First-principles data

Calculations on C12H10BrN3O2S (space group P-1) with r2SCAN+rVV10 yield a mean electron effective mass of 4.00 m_e.
With r²SCAN, we obtain for TmAcW2N6 (space group C2/c) a mean electron effective mass of 2.50 m_e.
Calculations on NiVO4 (space group Cm) with r2SCAN+U yield a mean electron effective mass of 2.50 m_e.
Calculations on KHgI (space group P4/nmm) with r2SCAN+rVV10 yield a mean electron effective mass of 0.37 m_e.
Calculations on Rb3CmF8 (space group I4/mmm) with r²SCAN yield a mean electron effective mass of 17.00 m_e.
Calculations on Co3MnO8 (space group P6_3mc) with r2SCAN+U yield a mean electron effective mass of 12.00 m_e.
Calculations on Rb4SiTe4 (space group P42/nmc) with r2SCAN+rVV10 yield a mean electron effective mass of 0.95 m_e.
Calculations on BaMnPuO6 (space group P-31c) with r²SCAN yield a mean electron effective mass of 19.00 m_e.
Calculations on Ag8GeTe6 (space group P1) with r2SCAN+rVV10 yield a mean electron effective mass of 0.33 m_e.
With r²SCAN, we obtain for Li4Ba3Si2N6 (space group C2/m) a mean electron effective mass of 0.80 m_e.
Calculations on Sn4SiSe6 (space group Cc) with r2SCAN+rVV10 yield a mean electron effective mass of 1.40 m_e.
Calculations on Li2AgVS4 (space group P-42m) with r2SCAN+rVV10 yield a mean electron effective mass of 3.50 m_e.